Task: estimate the r2SCAN molecular dynamics result for the recoil ejection of SiF from the surface of Si(100)-(2×1), with one Cl on each dimer atom, then modified (Cl replaced by F: 6.8 per nm²) (kick along the outward normal to the group SiF as a whole, which has 3 Si-Si bonds to the surface and whose Si lies 1.51 Å below the highest atom, 1.18 nm² cell at 0 K, one trajectory after a recoil of 8.553 eV).
Answer: force pulling the SiF back (at 101.88 fs) 0.58 eV/Å and force pulling the SiF back (at 124.66 fs) 0.40 eV/Å